Simulation summary

## CoSi2 (Fm-3m), substitutional Fe on the Si site (FeSi)
DFT (PBEsol) results
remark: not checked against measurements
formation energy relative to the most stable Fe site in the extreme Co-rich limit, where a native defect has zero formation energy: 1.71 eV
formation energy relative to the most stable Fe site in the extreme Si-rich limit, where a native defect has zero formation energy: 2.35 eV
formation energy above that of the most favorable Fe site, for chemical potentials at the middle of their allowed range: 1.93 eV